Formula  Symmetry  System  Theory  Ballistic conductance projected onto layer 6 from the top (Co), normalised to the total [%]  Ballistic conductance projected onto layer 7 from the top (Si), normalised to the total [%]  Ballistic conductance projected onto layer 8 from the top (Co), normalised to the total [%]  Ballistic conductance projected onto layer 9 from the top (Si), normalised to the total [%]
CoSi2 (cobalt silicide)  #225  isolated 1.24 nm thick (100) slab, 9-atomic-layer slab, Si termination on both surfaces, ordered Cl overlayer adsorbed on the upper one at a coverage of 7.1 atoms/nm², 300 K, current ∥ [011], atomic-sphere projection  r2SCAN meta-GGA  15.1  4.0  20.7  10.5